Task: estimate the r2SCAN+D3(BJ)-ATM result for AuBiCsRb in Ama2, no. 40 (remark: doubtful).
Answer: hole mass (harmonic mean over directions) 1.599 m_e